formula & space group & case & theory & remark & result \\
\hline
gas-phase ligand exchange between WOF$_{4}$ and In(CH$_{3}$)$_{3}$ to form WO(CH$_{3}$)F$_{3}$ and In(CH$_{3}$)$_{2}$F & - & - & PBE0-D3(BJ)//ωB97X-D3(BJ) & not checked against measurements & reaction enthalpy at 298 K 15.6 kJ/mol \\
the reaction Zr(CH3)2Cp2* → Zr(CH3)Cp2* + CH3* on Al-terminated D023-ZrAl3(110) & - & - & harmonic transition-state theory on r2SCAN+rVV10//rev-vdW-DF2 & the same calculation in rev-vdW-DF2 missed its lab check on barriers; the barrier may be too low, as DFT didn't follow the whole path; the barrier may be far too high, as the path may not begin at the reactant's lowest pose & log10 of the forward rate constant in s⁻¹ (200 °C) 7.4; log10 of the forward rate constant in s⁻¹ (300 °C) 8.5; log10 of the forward rate constant in s⁻¹ (400 °C) 9.2; log10 of the backward rate constant in s⁻¹ (300 °C, per site at unit coverages) 1.9; log10 of the reaction probability per collision from the gas (300 °C) -2.8 \\
Ta$_{3}$N$_{5}$ with an amorphous structure & - & reaction Ta-N + H2S → Ta-SH + H-N of one molecule with one Ta-N bond, lowest identified by screening such bonds & r2SCAN+rVV10 & barely checked against measurements; a learned potential made the glass; probably about 0.2 eV too low, to judge by coupled cluster on molecules; the search is unsure in glasses with a metal; the molecule may have easier ways to react; the attacked bond doesn't fully break & transition-state energy (relative to the free gas and the empty glass) 1.83 eV \\
TS geometry for migration of atomic oxygen into the RhAl(110) surface terminated by both Al and Rh & - & 1.3 O atoms per nm², between the lowest-energy surface and subsurface (depth ≤ 2.15 Å) sites & rev-vdW-DF2 & - & vibrational frequency of O in the fixed host (lower of two modes across the path) 481 cm⁻¹; vibrational frequency of O in the fixed host (higher of two modes across the path) 507 cm⁻¹ \\
titanium in place of an tantalum atom in amorphous Ir$_{45}$Ta$_{55}$ & - & avg. over sites & r²SCAN & not checked against measurements; a learned potential made the glass; only 2 sites gave a value; sites were chosen for an easy hop of the host's atom & binding energy to a neighbouring Ta vacancy (positive if they attract) -0.05 eV; barrier to hop into a neighbouring Ta vacancy 0.31 eV \\
α-cristobalite SiO2(101) with 4.9 single silanols per nm² & - & band of the antisymmetric Ru-C stretch of C bonded to O and Ru (one mode per cell) at the reacting site after the step O-H* + RuCpEt(CO)2 → O-Ru(C5H5)(CO)2* + C2H6, 1.6 nm² cell & PBEsol & the product may have lower forms & mean length of the stretching bonds 1.855 Å \\
ZrO$_{2}$ on SiO$_{2}$/Si(001) & - & Si atom (bonded to 2 O at 1.63 to 1.64 Å and 2 Si at 2.32 to 2.37 Å; 4.4 Å from the defect's centre; 0.5 Å into the Si from the Si/SiO2 interface at the channel's upper face) at interstitial H (charge +1; 1.0 Å into the amorphous SiO2 from the Si/SiO2 interface at the channel's upper face) in a stack & HSE06 & one small model of the interface & intrinsic-atomic-orbital (IAO) charge of Si (ground state) 1.07 e \\
C & Fd-3m & Na on C's site, charge -1, spin 1, about C2v symmetry, nucleus: Na with 12 C at 1.87 to 2.57 Å, part of the defect, 1.87 Å from the atom with the most spin & PBEsol on HSE06 geometries & not a gapped ground state in this method; the isotropic part lacks core polarization & isotropic ²³Na hyperfine coupling a -10.0 MHz; axial ²³Na hyperfine coupling b (A∥ = a + 2b) -5.75 MHz \\
O vacancy near the SiO$_{2}$/4H-SiC interface on the polar basal-plane faces & - & 5.2 Å into the amorphous SiO2 from interface 1, the Si face, (0001), of 4H-SiC against SiO2, total charge 0, reaction: Si-Si + NH3 → Si-NH2 + H-Si & r2SCAN + harmonic transition-state theory & one path at one site in one model; an end point may not be fully relaxed; more than one step, with one saddle converged; only H's modes are counted, with one too many at the saddle; no tunnelling; not checked against measurements & kinetic isotope effect on the reverse rate, hydrogen over deuterium (at 125 °C) 0.7; kinetic isotope effect on the reverse rate, hydrogen over deuterium (at 400 °C) 0.8 \\
hexagonal CdSe & - & substitutional Ni impurity at the Cd site (Ni$_{\mathrm{Cd}}$) & r2SCAN+rVV10 & - & unpaired electrons (charge +1) 3; unpaired electrons (charge 0) 2; local moment on the Ni atom (charge +1, in its PAW sphere) 1.48 μB; local moment on the Ni atom (charge 0, in its PAW sphere) 1.44 μB \\
zinc-blende InP & F-43m & N on P's site next to a vacancy of P, charge 0, spin 1/2, about C1 symmetry, nucleus: P with 4 In at 2.54 to 2.58 Å, 6.64 Å from the atom with the most spin & PBEsol on HSE06 geometries & this charge is never the stable one & net spin on the atom (in its Voronoi cell) 0.022 electrons \\
non-crystalline HfO$_{2}$ layer over a non-crystalline InGa$_{3}$Zn$_{2}$O$_{8}$ underlayer & - & Hf atom (bonded to 6 O at 2.01 to 2.25 Å and 1 F at 2.20 Å; bonded to the added F; 0.2 Å into the amorphous HfO2 from the interface) at an O vacancy with added 2 F (charge +2; 1.5 Å into the amorphous HfO2 from the interface) in a stack & HSE06 ΔSCF & atoms' shifts narrowly missed their lab check; one small model of the interface; includes a wider rearrangement of the stack; the frozen core made Hf's shifts 21% too large in test molecules & core-level Hf 4f binding-energy shift (relative to the same atom without the defect) 0.44 eV \\